First-principles data

[DFT (PBEsol)] HfPd4Au4 (space group I4/mmm), (110) slab, film thickness 12.2 Å: specific surface energy = 1.34 J/m^2
[DFT (r2SCAN)] Ta4Ir (space group I4/m), (101) slab, film thickness 9.0 Å: specific surface energy = 3.09 J/m^2
[r2SCAN+D3(BJ)] TaW6 (space group R-3), (10-10) surface, 6.8 Å film (remark: doubtful: it includes the strain energy of another functional's geometry): specific surface energy = 4.22 J/m^2
[hybrid DFT (HSE06)] IrAl6Si2 (space group P-62m), (10-10) surface, 5.8 Å film (remark: doubtful: it includes the strain energy of another functional's geometry): specific surface energy = 0.99 J/m^2
[DFT (PBEsol)] ZrTi2Nb6 (space group C2/m), (010) slab, film thickness 6.9 Å: specific surface energy = 2.07 J/m^2
[DFT (LDA)] Hf2N2O (space group P2_1/m), (010) slab, film thickness 5.1 Å (remark: doubtful: it includes the strain energy of another functional's geometry): specific surface energy = 2.38 J/m^2
[HSEsol] V4Pd (space group Fmmm), (100) slab, film thickness 10.7 Å (remark: doubtful: it includes the strain energy of another functional's geometry): specific surface energy = 2.74 J/m^2
[PBEsol+D3(BJ)] Sr2Cu (space group I4/mcm), (101) slab, film thickness 12.9 Å (remark: doubtful: it includes the strain energy of another functional's geometry): specific surface energy = 0.61 J/m^2
[PET-OMat-S (machine-learned potential)] La6Co2Ni (space group P-31m), (11-20) slab, film thickness 10.3 Å: specific surface energy = 0.66 J/m^2
[MACE-MPA-0 (machine-learned potential)] germanium dioxide (space group C2/m), (001) slab, film thickness 10.6 Å: specific surface energy = 0.56 J/m^2
[DFT (r2SCAN)] Ta3WMo2 (space group P4/mmm), (110) slab, film thickness 9.0 Å: specific surface energy = 2.94 J/m^2
[PBEsol+D3(BJ)] CsK2Br3 (space group Immm), (010) surface, 6.9 Å film (remark: doubtful: it includes the strain energy of another functional's geometry): specific surface energy = 0.19 J/m^2
[DFT (LDA)] VW2GeSi5 (space group I4mm), (110) surface, 6.8 Å film (remark: doubtful: it includes the strain energy of another functional's geometry): specific surface energy = 2.55 J/m^2
[hybrid DFT (HSE06)] Ta2W4Mo (space group Cm), (010) slab, film thickness 9.0 Å (remark: doubtful: it includes the strain energy of another functional's geometry): specific surface energy = 3.43 J/m^2
[EAM (force field)] Ti4WCo3 (space group P4/mmm), (110) slab, film thickness 6.4 Å: specific surface energy = 1.77 J/m^2
[MACE-MPA-0+D3(BJ) (machine-learned potential)] GaAl4N2P3 (space group I-4m2), (100) slab, film thickness 5.4 Å: specific surface energy = 1.33 J/m^2
[hybrid DFT (HSE06)] nickel trifluoride (space group R-3), (11-20) slab, film thickness 12.0 Å (remark: doubtful: it includes the strain energy of another functional's geometry): specific surface energy = 0.26 J/m^2
[DFT (LDA)] SrPdCuGe2 (space group I-4m2), (100) slab, film thickness 4.3 Å (remark: doubtful: it includes the strain energy of another functional's geometry): specific surface energy = 1.06 J/m^2
[HISS] Ag4CuZn5 (space group P4/mmm), (110) surface, 4.2 Å film (remark: doubtful: it includes the strain energy of another functional's geometry): specific surface energy = 0.96 J/m^2
[SCAN+rVV10] SrInP (space group Pnma), (100) surface, 7.4 Å film (remark: doubtful: it includes the strain energy of another functional's geometry): specific surface energy = 0.90 J/m^2
[DFT (PBEsol)] Ag9Cu (space group P4/m), (110) surface, 13.5 Å film: specific surface energy = 1.28 J/m^2
[DFT (PBEsol)] SrCaNCl (space group R3m), (11-20) slab, film thickness 3.7 Å: specific surface energy = 0.63 J/m^2
[rev-vdW-DF2] Mg4Rh5Zn (space group P4/mmm), (110) surface, 6.5 Å film (remark: doubtful: it includes the strain energy of another functional's geometry): specific surface energy = 1.79 J/m^2
[hybrid DFT (HSE06)] Rb3Li2I5 (space group Immm), (010) slab, film thickness 9.1 Å (remark: doubtful: the cells may differ in a second way, such as a distortion that only some of them made, so their differences needn't come from the stated change): specific surface energy = 0.09 J/m^2
[DFT (PBEsol)] Pt5B2 (space group C2/c), (001) slab, film thickness 11.4 Å: specific surface energy = 1.87 J/m^2
[DFT (LDA)] β-tungsten monoboride (space group Cmcm), (100) slab, film thickness 7.9 Å (remark: doubtful: it includes the strain energy of another functional's geometry): specific surface energy = 4.36 J/m^2
[PET-OMat-S (machine-learned potential)] Ba5P4 (space group Cmce), (001) slab, film thickness 12.5 Å: specific surface energy = 0.33 J/m^2
[vdW-DF-C09] Zr2TiN (space group Immm), (010) surface, 8.1 Å film (remark: doubtful: it includes the strain energy of another functional's geometry): specific surface energy = 2.28 J/m^2
[HSE12s] Sr5MgIn4 (space group P4/mmm), (110) surface, 8.6 Å film (remark: doubtful: it includes the strain energy of another functional's geometry): specific surface energy = 0.57 J/m^2
[DFT (r2SCAN)] Ta5Rh (space group Cmmm), (010) slab, film thickness 13.6 Å: specific surface energy = 2.98 J/m^2
[PBEsol+SOC] americium phosphide (space group Fm-3m), (001) slab, film thickness 8.4 Å: specific surface energy = 0.98 J/m^2
[DFT (PBEsol)] RbKS (space group Pnma), (001) slab, film thickness 9.4 Å: specific surface energy = 0.26 J/m^2